First-principles data

We ran r2SCAN on ZrBeSi (space group P63/mmc) (-1.5% biaxial strain in the (10-10) plane) and found that its frequency of the lowest Γ-point optical mode (negative values denote imaginary frequencies) is 186.0 cm^-1. When PtTe2 (space group P-3m1) (+3% uniaxial strain along [0001]) is calculated with rev-vdW-DF2 (remark: without LO-TO splitting), the highest-frequency Γ mode without LO–TO splitting is 165 cm^-1.